Calculated properties

Ti2SrBaO6 in Amm2, -3% (001) biaxial strain; DFT-PBE; longest distance from Ba to its first shell of neighbours 3.166 Å; strain normal to the (001) plane 11.03 %
Ba3Ti2SnO9 in Cmmm, -0.75% biaxial strain in the (010) plane; DFT-PBEsol; longest distance from Ba to its first shell of neighbours 2.906 Å; strain normal to the (010) plane 0.455 %
TiZrBa2O6 in Pmm2; DFT-PBE; longest distance from Ba to its first shell of neighbours 3.043 Å